First-principles data

With HSE06 at r²SCAN's lattice, we obtain for B in an interstitial position (B$_{\mathrm{i}}$) in 4H-CSi (4H polytype, charge state +2, C_3v symmetry) an interatomic distance d_B–C from the defect B, averaged over 3 adjacent C atoms of 1.667 Å.